First-principles data

- monoclinic Ba<sub>2</sub>PdPH (P2<sub>1</sub>/m), (010) surface, 4.4 Å film: DFT-PBEsol ionization potential 2.78 eV
- monoclinic CsInBr<sub>2</sub> (C2/c), (001) surface, 6.7 Å film: sX-LDA ionization potential 4.75 eV